{"formula": "Ta2V2CN", "sg": "P-3m1, trigonal", "xc": "DFT (LDA)", "average DOS within approximately ±0.2 eV of the Fermi level [states/eV per atom]": 0.485}
{"formula": "BaPtNiAs2", "sg": "I-4m2, tetragonal", "xc": "DFT-HSE06", "average DOS within approximately ±0.2 eV of the Fermi level [states/eV per atom]": 0.503}